Gd2Ge2O7 (space group P1, #1) / HSE06 / computed widest gap near the Fermi level: 5.468 eV / computed gap between filled and empty levels: 5.468 eV / largest spin moment on one atom: 6.849 μB
Sr2HgP2 (space group Cmc2_1, #36), As_{P} (8-fold site), on 1 of 12 sublattice sites / HSE06 / computed widest gap near the Fermi level: 1.000 eV / computed gap between filled and empty levels: 1.000 eV
Pb3Zr2TiO9 (space group Cm, #8), Ag_{Pb} (7-fold site), on 1 of 9 sublattice sites / LDA / computed widest gap near the Fermi level: 2.477 eV / computed gap between filled and empty levels: 0.309 eV
RbMgIrCl6 (space group P312, #149), neutral F_{i}, 27-atom supercell / r2SCAN / computed widest gap near the Fermi level: 2.272 eV / computed gap between filled and empty levels: 0.000 eV
CsKSiH6 (space group F-43m, #216), neutral H_{i}, 72-atom supercell / MS1 / computed widest gap near the Fermi level: 2.262 eV / computed gap between filled and empty levels: 0.456 eV
Zn2SiO4 (space group I-42d, #122), Ge_{Si}, on 1 of 4 sublattice sites / HSE06@PBE / computed widest gap near the Fermi level: 4.447 eV / computed gap between filled and empty levels: 4.447 eV [expt.: undoped Zn2SiO4 (willemite, R-3): band gap 5.4 eV]
Sc2InAl3N6 (space group P-3m1) / HSE06 / computed widest gap near the Fermi level: 2.383 eV / computed gap between filled and empty levels: 2.383 eV
BaTa2O6 (space group P4/mmm, #123), neutral v_{O} (2-fold site), 36-atom supercell / HSE06 (remark: doubtful: the moment doesn't fit the electron count, so bands are partly filled on this k-mesh) / computed widest gap near the Fermi level: 2.793 eV / computed gap between filled and empty levels: 0.000 eV / net spin moment of the cell: 1 μB / largest spin moment on one atom: 0.076 μB [expt.: undoped BaTa2O6 (orthorhombic): band gap 4.1 eV]